Formula; Functional; Remark; Result
a-HfAlON (33.7 at.% Hf, 5.5 at.% Al, 31 at.% O and 29.8 at.% N); DFT (r2SCAN); a learned potential made the glass; static relative permittivity εr 22.154
amorphous indium germanium magnesium oxide (In0.81Ge0.1Mg0.09O1.505); DFT (r2SCAN); a learned potential made the glass; static relative permittivity εr 15.070
amorphous hafnium magnesium oxide (Mg/(Hf+Mg) = 0.42); DFT (r2SCAN); a learned potential made the glass; static relative permittivity εr 15.893
amorphous Si76C24 at 2.525 g/cm³; DFT (r2SCAN); a learned potential made the glass; static relative permittivity εr 17.963
amorphous tantalum lanthanum titanium oxide (La/(Ta+La+Ti) = 0.25, Ti/(Ta+La+Ti) = 0.2); DFT (r2SCAN); a learned potential made the glass; static relative permittivity εr 20.215
a-Si0.512C0.488:H (18 at.% H, density 2.102 g/cm³); DFT (r2SCAN); a learned potential made the glass; static relative permittivity εr 8.734
a-Se-As (31 at.% As, balance Se); DFT (r2SCAN); a learned potential made the glass; static relative permittivity εr 10.641
a-B-Al-O (cation ratio B:Al = 60:40); DFT (r2SCAN); a learned potential made the glass; static relative permittivity εr 5.288
amorphous aluminum zirconium oxide (Al0.92Zr0.08O1.54); DFT (r2SCAN); a learned potential made the glass; static relative permittivity εr 10.098
amorphous silicon aluminum oxide (Al/(Si+Al) = 0.47); DFT (r2SCAN); a learned potential made the glass; static relative permittivity εr 5.474
amorphous Ge35Sb31Se25S9; DFT (r2SCAN); a learned potential made the glass; static relative permittivity εr 26.884
amorphous zinc magnesium hafnium tin oxide (Mg/(Zn+Mg+Hf+Sn) = 0.22, Hf/(Zn+Mg+Hf+Sn) = 0.16, Sn/(Zn+Mg+Hf+Sn) = 0.08); DFT (r2SCAN); a learned potential made the glass; static relative permittivity εr 13.729
amorphous In76Si24 oxide; DFT (r2SCAN); a learned potential made the glass; static relative permittivity εr 13.261
amorphous aluminum silicon zirconium oxide (Al0.76Si0.12Zr0.12O1.62); DFT (r2SCAN); a learned potential made the glass; static relative permittivity εr 9.707
a-Se-Ge-S (33 at.% Ge and 30 at.% S, balance Se); DFT (r2SCAN); a learned potential made the glass; static relative permittivity εr 7.675
amorphous tantalum titanium oxide (Ta0.76Ti0.24O2.38); DFT (r2SCAN); a learned potential made the glass; static relative permittivity εr 21.305
amorphous silicon boron aluminum zirconium oxide (B/(Si+B+Al+Zr) = 0.22, Al/(Si+B+Al+Zr) = 0.13, Zr/(Si+B+Al+Zr) = 0.05); DFT (r2SCAN); a learned potential made the glass; static relative permittivity εr 4.482
amorphous zirconium lanthanum oxide (La/(Zr+La) = 0.48); DFT (r2SCAN); a learned potential made the glass; static relative permittivity εr 24.500
a-Se-Ge-Te (33 at.% Ge and 31 at.% Te, balance Se); DFT (r2SCAN); a learned potential made the glass; static relative permittivity εr 13.966
amorphous Si74Ba26 oxide; DFT (r2SCAN); a learned potential made the glass; static relative permittivity εr 6.953
a-ZTO (Sn:Zn = 71:29); DFT (r2SCAN); a learned potential made the glass; static relative permittivity εr 14.532
a-IZO (Zn:In = 75:25); DFT (r2SCAN); a learned potential made the glass; static relative permittivity εr 13.074
a-Te-S-As (27 at.% S and 20 at.% As, balance Te); r²SCAN+rVV10; a learned potential made the glass; total static dielectric constant 31.6
amorphous hafnium aluminum silicon oxide (Al/(Hf+Al+Si) = 0.35, Si/(Hf+Al+Si) = 0.22); DFT (r2SCAN); a learned potential made the glass; static relative permittivity εr 11.429